{"compound": "bare Ru(0001)", "system": "Mo atom (in Cl3MoO; bonded to O and 3 Cl, and to 2 Ru of the surface) of the adsorbed product of the step MoOCl4 → MoOCl3* + Cl*, coverage 0.99 per nm²", "method": "r2SCAN ΔSCF on r2SCAN+rVV10 geometries", "remark": "not checked against measurements; the product may have lower forms; less sure for a transition metal in a compound", "Mo 3d5/2 core-level shift relative to Mo bonded to O and 4 Cl in gas-phase MoOCl₄, with the work function of the adsorbate-free surface added [eV]": -6.25, "initial-state part of the Mo 3d5/2 shift (relative to Mo bonded to O and 4 Cl in gaseous MoOCl4, after adding the adsorbate-free surface's work function) [eV]": -2.73, "final-state (screening) part of the Mo 3d5/2 shift (relative to Mo bonded to O and 4 Cl in gaseous MoOCl4, after adding the adsorbate-free surface's work function) [eV]": -3.52}
{"compound": "TiSi2", "space_group": "Cmcm", "system": "interstitial H, under 1 bar of H2, if no compound forms", "method": "PBEsol on rescaled r2SCAN geometries", "remark": "not checked against measurements", "log10 of the hydrogen solubility (atoms per host atom) at 100 °C": -16.3, "log10 of the hydrogen solubility (atoms per host atom) at 400 °C": -10.5, "log10 of the hydrogen solubility (atoms per host atom) at 800 °C": -7.8}
{"compound": "bare TiN(100)", "system": "C atom (bonded to 3 H and C; one of 2 alike) of intact adsorbed acetone, coverage 0.86 per nm²", "method": "RPBE ΔSCF on r2SCAN+rVV10 geometries", "remark": "its lab check passed, but had no case like this; the hole is probably overscreened in this small cell", "C 1s core-level binding energy relative to EF (calibrated against one experimental peak) [eV]": 284.90}
{"compound": "step with initial state CN* and final state C* + N* on Cu (111)", "method": "harmonic transition-state theory on rev-vdW-DF2", "remark": "this method missed its lab check on barriers; the surface itself rearranges; a lower minimum than the products' lies just after the saddle", "log10 kb (s⁻¹ per site, unit coverages) at 300 °C": 9.2}
{"compound": "interstitial H in amorphous In-Zn oxide (In:Zn = 1:3)", "system": "153-atom sample no. 1", "method": "HISS + transition-state theory with r2SCAN prefactors", "remark": "a learned potential made the glass; the activation energy is too high, to judge by measurements", "activation energy for defect diffusion (charge +1, 100–400 °C) [eV]": 1.16, "log10 of the frequency factor D0 for diffusion in cm²/s, charge +1, 100–400 °C": -1.4}
{"compound": "amorphous InGaZnO4 (cooled at 270 K/ps)", "system": "In atom (bonded to 6 O; 2.97 Å from the defect) at interstitial H (charge +1; as a hydroxyl; nearest metals Ga at 2.6 Å, Zn at 2.7 Å, In at 2.7 Å, In at 3.0 Å and In at 3.0 Å)", "method": "DFT (r2SCAN)", "remark": "not checked against measurements; a learned potential made the glass; includes a lasting rearrangement of the glass; without the cell's charged background, about 0.2 eV higher per unit of positive charge; with the core hole its sign may differ", "In 1s binding energy shift without final-state effects, relative to the In average in the defect-free film [eV]": 0.31, "initial-state contribution to the In 1s binding energy shift, referenced to the same atom with no defect present [eV]": -0.03}
{"compound": "the aqueous cleavage of the Ge-H bond of Ge(GeH3)3-H (a cluster model of germanium) by OH⁻", "system": "3 further explicit waters, etchant at 1 mol/L, direct path with no adduct", "method": "ωB97M-V/C-PCM//B3LYP-D4", "remark": "this method missed its lab check; no saddle was found, so a constrained structure stands in for it", "free energy of TS1 (forming Ge-O, breaking Ge-H) relative to isolated reactants at 25 °C [kJ mol⁻¹]": 136.8}
{"compound": "diamond cubic Si", "space_group": "Fd-3m", "system": "nearest-neighbor S_Si–Zn_Si pair, charge 0, atom: S with 3 Si at 2.34 Å and 1 Zn at 2.61 Å, part of the defect", "method": "r2SCAN ΔSCF", "remark": "such values missed their lab check, which had only other elements; one k-point can split like atoms by about 0.3 eV", "initial-state term of ΔEB(S 2p) (reference: S on the Si site, defect charge 0) [eV]": 0.23}
{"compound": "gaseous Ir(OH)3", "system": "name: trihydroxoiridium", "method": "binary-encounter-Bethe (BEB) theory on Hartree-Fock orbitals with an ωB97M-V threshold", "remark": "not checked against measurements; Hartree-Fock's electronic state may differ from DFT's", "total electron ionization cross section at 10 eV [Å²]": 0.143, "total electron ionization cross section at 12 eV [Å²]": 0.496, "total electron ionization cross section at 15 eV [Å²]": 1.31, "total electron ionization cross section at 20 eV [Å²]": 3.20, "total electron ionization cross section at 30 eV [Å²]": 6.44, "total electron ionization cross section at 50 eV [Å²]": 9.40}
{"compound": "gas-phase dissociation AlH(OtBu)⁺ (rearranged) → Al(OtBu)⁺ + H", "method": "ωB97M-V//ωB97X-D3(BJ)", "remark": "not checked against measurements", "0 K dissociation energy [eV]": 3.43}
{"compound": "third transition state in the aqueous cleavage of the Si-O bond of Si(OSiH3)F2-OSiH3 (a cluster model of SiO2) by NH2OH (by its O)", "system": "3 further explicit waters, etchant at 1 mol/L, associative path; at this point: 3 H transfers", "method": "ωB97M-V/SMD//B3LYP-D4", "Wiberg bond index of the Si–O bond to the leaving group": 0.54, "intrinsic atomic orbital partial charge on the central silicon atom [e]": 1.87, "IAO-derived partial atomic charge on the O being displaced [e]": -1.02}
{"compound": "hexagonal AlTa₄C₃", "space_group": "P6₃/mmc", "system": "at the r2SCAN equilibrium geometry", "method": "PBEsol + Boltzmann transport with a constant mean free path", "remark": "not checked against measurements", "orbital contribution to the transverse MR ratio (3-axis avg., B·λ = 100 T·nm) [%]": 2.1, "orbital contribution to the transverse MR ratio (3-axis avg., B·λ = 1000 T·nm) [%]": 48, "ordinary (orbital) longitudinal magnetoresistance averaged over three axes at a field–mean-free-path product of 100 T nm [%]": 1.0, "ordinary (orbital) longitudinal magnetoresistance averaged over three axes at a field–mean-free-path product of 1000 T nm [%]": 16}
{"compound": "monoclinic ZrO₂", "system": "La_Zr, charge +1, spin 1, about C1 symmetry, nucleus: O with 3 Zr at 2.09 to 2.28 Å and 1 O at 2.29 Å, 2.29 Å from the atom with the most spin", "method": "hybrid DFT (HSE06)", "remark": "a lower, rearranged state exists", "l = 1 component of the spin population in the atom's PAW sphere [electrons]": 0.376}
{"compound": "Mo", "space_group": "Im-3m", "system": "interstitial B at the coherent twin boundary on (112)", "method": "DFT (r2SCAN)", "remark": "not checked against measurements; may not be converged with the cell's size", "E_seg at the most favorable fault site, negative for attraction to the fault [eV]": -1.325}
{"compound": "the gas-phase reaction InH2(NHMe) → InH2 + NHMe", "method": "a collision-limit estimate on ωB97M-V//PBE0-D3(BJ)", "remark": "not checked against measurements", "log10 of an upper bound on the high-pressure rate constant in s⁻¹ at 200 °C": -13.9, "log10 of an upper bound on the high-pressure rate constant in s⁻¹ at 300 °C": -8.3, "log10 of an upper bound on the high-pressure rate constant in s⁻¹ at 400 °C": -4.4}
{"compound": "clean Rh(111) surface after uptake of 8.0 H atoms/nm²", "system": "reaction H(g) → H(surface), cell area 0.75 nm²", "method": "r2SCAN+rVV10", "remark": "this method missed its lab check; its electronic state is in doubt; r2SCAN+rVV10's magnetism here may be an artefact", "coverage-averaged reaction energy, 0 → this coverage [eV]": -2.95}
{"compound": "HfF₂⁻ + NH₂ channel of dissociative attachment to HfF₂(NH₂) in the gas phase", "method": "r2SCAN-D4//ωB97X-D3(BJ)", "remark": "not checked against measurements", "thermodynamic threshold (T = 0 K) [eV]": 3.70}
{"compound": "gas-phase DEA reaction CF₃CHO + e⁻ → CF₂CHO⁻ + F", "system": "parent molecule: trifluoroacetaldehyde", "method": "r2SCAN-D4//ωB97X-D3(BJ)", "remark": "not checked against measurements", "thermodynamic threshold (T = 0 K) [eV]": 3.06}
{"compound": "t-Hf₀.₅Zr₀.₅O₂:Al (P42/nmc) with 6.25% Al on the cation sublattice and 1.56% charge-compensating V_O on the O sublattice", "system": "Hf₁₅Zr₁₅Al₂O₆₃ SQS supercell, one configuration, matched to the polar phase's (111) plane at -1% biaxial strain, own lowest-energy orientation", "method": "HSE06 on r2SCAN+rVV10 geometries", "remark": "not checked against measurements; the tetragonal cell is distorted, and is tetragonal only on average", "HOMO energy relative to the polar Pca2_1 film, anion-aligned [eV]": -0.13, "conduction band edge relative to that of the polar Pca21 film, with levels aligned at the anions [eV]": 0.33}
{"compound": "amorphous In-Ga-Zn-O (In:Ga:Zn = 5:1:6)", "system": "In atom (neighbours O at 2.08, 2.12, 2.13, 2.15 and 2.17 Å; nearest metal Zn at 3.02 Å; 4.37 Å from the defect) at an O vacancy holding one H (charge 0; as H on metal; the missing O was bonded to 2 In and 2 Zn; nearest metals In at 1.8 Å, In at 2.0 Å, In at 2.5 Å, Zn at 2.5 Å and Zn at 2.8 Å)", "method": "LAK on r2SCAN geometries", "remark": "a learned potential made the glass; it may ionize in a larger cell; this form is never the stable one in HSE06", "integrated s spin density within the atom's PAW sphere [electrons]": 0.002, "p contribution to the atom's net spin in its projector augmented-wave (PAW) sphere [electrons]": 0.002, "l = 2 spin population in the atom's PAW augmentation sphere [electrons]": 0.001}
{"compound": "otherwise bare InP(001)(2×4) mixed-dimer surface", "system": "reaction H2(g) + CH3* → H* + CH4(g) (exchange with a surface group; the molecule's H atom bonds to the surface group's C atom, and the rest of the molecule stays on the surface) at a surface In atom, neighbouring P site occupied by H, cell area 2.77 nm²", "method": "ωB97M-V//r2SCAN+rVV10", "remark": "not checked against measurements", "transition-state energy relative to the adsorbed state [eV]": 1.90, "transition-state energy relative to the separated reactants [eV]": 1.84, "Ea,rev (from adsorbed products) [eV]": 2.47}
{"compound": "Zn at the coincidence-site-lattice interface Cu(111)/bcc Ta(110)", "system": "one solute atom per 0.78 nm², with Ta strained 3.1% and -2.7% to fit a 14:10 surface-cell match at 10.2° rotation", "method": "DFT (r2SCAN)", "remark": "this method missed its lab check; an idealized interface, with no sites tried inside the Ta; the conductor would break within itself first", "Rice-Wang ΔW_sep per solute, solute retained on the cleaved Cu surface (< 0 embrittling) [eV]": -0.17, "ΔW_sep per unit area, solute staying with the Cu slab on separation [J/m^2]": -0.04}
{"compound": "the gas-phase dissociation CH2FO → HCOF + H", "system": "parent molecule: fluoromethoxy radical", "method": "B2GP-PLYP-D3(BJ)//ωB97X-D3(BJ)", "remark": "not checked against measurements", "ΔE_diss(0 K) [eV]": 0.33}
{"compound": "inward diffusion of N at the ferromagnetic Co(0001) surface", "system": "from the most stable adsorbed state of N to its most stable absorbed state at depth ≤ 2.15 Å, at 2.1 atoms/nm²", "method": "r2SCAN+rVV10 + harmonic transition-state theory on rescaled rev-vdW-DF2 geometries and vibrations", "log₁₀(k/s⁻¹) at 200 °C": -4.7, "log₁₀(k/s⁻¹) at 300 °C": -1.6, "log₁₀(k/s⁻¹) at 400 °C": 0.5}